Simulation summary

Sr$_6$ZnNb$_2$O$_{12}$ (space group #12)
functional: r2SCAN
CBM effective mass: 1.10 m_e

C$_{12}$H$_{30}$N$_4$O$_4$ (space group #2)
functional: r2SCAN+rVV10
CBM effective mass: 2.40 m_e

FrBrCl$_2$ (space group #166)
functional: r2SCAN+rVV10
CBM effective mass: 1.00 m_e

MnSnI$_4$ (space group #12)
functional: r2SCAN+U+rVV10
CBM effective mass: 0.52 m_e

Cs$_2$Pm$_2$PaSe$_6$ (space group #12)
functional: r2SCAN+rVV10
CBM effective mass: 1.40 m_e

C$_{16}$H$_{20}$MnN$_2$O$_{18}$ (space group #2)
functional: r2SCAN+U+rVV10
CBM effective mass: 19.00 m_e

Rb$_2$TcI$_6$ (space group #225)
functional: r2SCAN+rVV10
CBM effective mass: 1.20 m_e

SrFeOSe (space group #36)
functional: r2SCAN
CBM effective mass: 1.30 m_e

MgAlF$_5$ (space group #15)
functional: r2SCAN
CBM effective mass: 0.55 m_e

CdF$_2$·2H$_2$O (space group #12)
functional: r2SCAN+rVV10
CBM effective mass: 0.49 m_e

CaMnOSe (space group Cmc21)
functional: r2SCAN
CBM effective mass: 0.73 m_e

CaCoB$_{14}$ (space group #74)
functional: r2SCAN
CBM effective mass: 0.61 m_e

Ca4Te2SeS (space group P2/m)
functional: r2SCAN+rVV10
CBM effective mass: 0.41 m_e

Y$_4$MnS$_7$ (space group #8)
functional: r2SCAN
CBM effective mass: 0.64 m_e

RbWF6 (space group P-1)
functional: r2SCAN+U
CBM effective mass: 18.00 m_e

Zr$_2$OsPdSb$_2$ (space group #122)
functional: r2SCAN
CBM effective mass: 0.89 m_e

Na4(O2)F6 (space group P-1)
functional: r2SCAN
CBM effective mass: 4.00 m_e

ordered K$_{0.2}$Na$_{0.8}$I (space group #71)
functional: r2SCAN+rVV10
CBM effective mass: 0.30 m_e

CuZnTi(PO4)3 (space group R3c)
functional: r2SCAN
CBM effective mass: 12.00 m_e

ordered Rb$_{0.25}$K$_{0.75}$Cl (space group #221)
functional: r2SCAN+rVV10
CBM effective mass: 0.45 m_e

C$_8$H$_8$Cl$_2$O$_6$ (space group #14)
functional: r2SCAN+rVV10
CBM effective mass: 5.00 m_e

GaCrF$_4$ (space group #15)
functional: r2SCAN+U
CBM effective mass: 2.00 m_e

K3CdB5O10 (space group P21/c)
functional: r2SCAN
CBM effective mass: 0.61 m_e

Na$_2$RhO$_2$F (space group #164)
functional: r2SCAN
CBM effective mass: 1.60 m_e

C$_{28}$H$_{34}$N$_4$ (space group #2)
functional: r2SCAN+rVV10
CBM effective mass: 6.40 m_e

CsDyMnS$_3$ (space group #63)
functional: r2SCAN+rVV10
CBM effective mass: 2.50 m_e

CdMoF$_6$ (space group #148)
functional: r2SCAN+U
CBM effective mass: 29.00 m_e

KMnPO$_3$F$_3$ (space group #14)
functional: r2SCAN+U
CBM effective mass: 13.00 m_e

Bi2FeTiO6 (space group Pm)
functional: r2SCAN+U
CBM effective mass: 0.41 m_e

CsPbBrCl2 (space group P4/mbm)
functional: r2SCAN+rVV10
CBM effective mass: 0.26 m_e

RbK2LuV2O8 (space group P-3m1)
functional: r2SCAN
CBM effective mass: 1.80 m_e

RbZr$_2$(AsO$_4$)$_3$ (space group #167)
functional: r2SCAN
CBM effective mass: 5.40 m_e